formula & system & theory & mean adsorbate–surface bond length d(Cu–Cu) [Å] \\
\hline
fcc Cu(111) with one adsorbed Cu atom per cell & lateral cell area of 89 Å² & DFT (r2SCAN) & 2.35 \\